Computed values

Sc2Si3 in Fdd2, #43 / r2SCAN meta-GGA / majority-minus-minority spin polarisation of the current: 0.00 % / ħω_p (minimum over directions): 2.45 eV / maximum plasma frequency over all directions: 3.23 eV / ρλ product: 25.3 10⁻¹⁶ Ω m² / best-axis ρλ product: 21.8 10⁻¹⁶ Ω m² / worst-axis ρλ product: 35.5 10⁻¹⁶ Ω m²
K3V3O8 in P-3m1 / HSE06, on the structure from r2SCAN+U, of the electrons alone, at long wavelengths / n: 1.892 / birefringence δ: 0.075
ZnHPO4·H2O in P1, #1 / r2SCAN+rVV10 / volume per atom: 9.0 Å³/atom
LaCs3Sb2O6 in P-3m1, #164 / r2SCAN+rVV10 / rigidity modulus: 22 GPa / E: 55 GPa
Ga2GeSe in I-42d, #122, temperature: 600, bands: hse06, doping: 20 / Boltzmann transport with scattering in proportion to the density of states (r2SCAN's bands fitted to HSE06's, with spin-orbit coupling) / Seebeck coefficient at 600 K and an electron concentration of 10²⁰ cm⁻³ with a scattering rate proportional to the density of states: 49 μV/K / Seebeck coefficient at 600 K and a hole concentration of 10²⁰ cm⁻³ (scattering rate proportional to the DOS): 161 μV/K
(131) Y2LaTe4 surface in Cmcm, #63 / r2SCAN+rVV10 / surface energy: 0.64 J m⁻²
PtCaSb in Pnma, #62 / r2SCAN meta-GGA / formation energy from the elements: -1.09 eV atom⁻¹
CaSr3N2Cl2 in Cm, #8 / r2SCAN meta-GGA / volume per atom: 22.0 Å³/atom
Zn2SrO3 in Cmc21, #36 / r2SCAN meta-GGA / volume per atom: 14.2 Å³/atom
K2Sb4S7 in C2/c, #15 / r2SCAN+rVV10 / rigidity modulus: 12 GPa / E: 30 GPa
PbHgSe in Cmme / r2SCAN+rVV10 / color coordinate difference a* − b*: 10.7
Ti3SiO in Cmcm, #63 / DFT (PBEsol) / phonon contribution to the resistivity at T = 300 K along the best-conducting axis: 26.99 micro-ohm cm / ratio of the resistivity along the least conductive direction to that along the most conductive: 2.45 / phonon-limited electrical resistivity at 77 K from the Ziman formula: 2.85 micro-ohm cm / temperature coefficient of resistivity (TCR) due to electron-phonon scattering at 300 K: 0.423 % per K / Drude relaxation time at 300 K: 14.2 fs / DFT-PBEsol intraband plasma frequency: 3.12 eV
Zn4SeS3 in Pmm2, #25, temperature: 300 / r2SCAN+rVV10 / c-axis κ_lat at 300 K from first-principles Boltzmann transport (r²SCAN): 20.77 W/mK
CdAl4P4Se in R3m / r2SCANh / formation energy from the elements: -0.74 eV atom⁻¹
CuIr2 in P-3m1, #164 / r2SCAN meta-GGA / formation energy from the elements: 0.06 eV atom⁻¹
γ-silver(I) tungstate / r2SCAN meta-GGA / formation energy from the elements: -1.39 eV atom⁻¹; vs measured: Ag2WO4 (phase not stated): formation enthalpy = -221.2 kcal/mol (298 K)